Calculated properties

polar o-HfO₂ co-doped on the cation sublattice with Sr (3.12%) and W (3.12%), cell and ions relaxed to zero stress, single Hf₃₀SrWO₆₄ SQS cell by r2SCAN => mean static relative permittivity at constant strain 23.1, ε11^S (static, a = long axis) 20.1, low-frequency dielectric constant along [010], clamped cell 25.2, static k value along the polar c axis at fixed strain 23.9
bare molybdenum (110) substrate, band of the in-plane vibration of H bonded to three Mo (the lower in wavenumber of 2 such; one mode per cell) at the reacting site after the step C5H5* → C5H4* + H* (earlier: Cp is adsorbed alone), 1.1 nm² supercell by PBEsol (remark: not checked against measurements; the product may have lower forms) => IR intensity per cell from the dynamic dipole normal to the surface 0.1 km/mol
bare iridium (111) substrate, band of the Ir-F stretch of F bonded to Ir (one mode per cell) at the reacting site before the step F* + SiF3* → SiF4 (earlier: SiF4 dissociates at its bond to F), 1.0 nm² supercell by r2SCAN+rVV10 (remark: not checked against measurements) => IR intensity per cell from the dynamic dipole normal to the surface 18 km/mol
bulk CdF2 (Fm-3m), etch reaction CdF2(s) + 2 Hacac(g) → Cd(acac)2(g) + 2 HF(g) by ωB97M-V//r2SCAN+rVV10 (remark: only r2SCAN+rVV10 has a lab check's verdict) => energy change of the overall reaction per etched atom 2.26 eV
orthorhombic silicon carbodiimide nitride (Aea2, orthorhombic), substitutional tantalum on the silicon site (TaSi) by r2SCAN with HSE06 band edges (remark: spin-orbit coupling matters here, and is left out; less sure for a partly filled d or f shell; the host's gap may be too narrow; this method missed its lab check) => (+/0) level relative to the valence band maximum 3.27 eV, (+/0) level's depth below the conduction band minimum 2.51 eV, (0/−) level relative to the valence band maximum 4.21 eV, (0/−) level's depth below the conduction band minimum 1.56 eV
aluminum nitride, oxygen–oxygen defect pair (ON–ON), charge +1, spin 1/2, about Cs symmetry, nucleus: Al with 4 N at 1.88 to 1.90 Å, 5.3 Å from the atom with the most spin by DD-PBE0 on HSE06 geometries (remark: this charge is never the stable one) => aluminum-27 nuclear quadrupole coupling eQV_zz/h -1.60 MHz, integrated spin magnetization in the atom's Voronoi volume 0.013 electrons
CCHCHC on Rh(100) by r2SCAN+rVV10//rev-vdW-DF2 (remark: the same calculation in rev-vdW-DF2 missed its lab check) => E_form using CH₄ gas and H₂ gas as references 3.82 eV
the reaction RuF3* → RuF2* + F* on Al/Ru-terminated RuAl(110) by rev-vdW-DF2 (remark: further bonds break past the saddle) => d(Ru–F) at the transition state for the bond being cleaved 2.80 Å, absolute value of the transition-state imaginary frequency, frozen slab 201 cm-1, q_ads(TS), net Bader charge -1.62 e, ΔZPE‡ (forward) -0.05 eV